Calculated properties

Crystal & Space group & System & Method & Remark & Result \\
\hline
Pd6GeSi2 & P-62m, no. 189 & uniaxially strained by +0.5% along [11-20] & DFT (LDA) & - & density of states within about 0.2 eV of the Fermi energy 0.230 states/eV per atom \\
TiRuSr2O6 & P4/mmm, no. 123 & at a pressure of 8 GPa & LAK & doubtful & density of states within about 0.2 eV of the Fermi energy 0.128 states/eV per atom; spin polarisation in the vicinity of the Fermi level -92.48 %; largest atomic spin magnetic moment 1.456 μB \\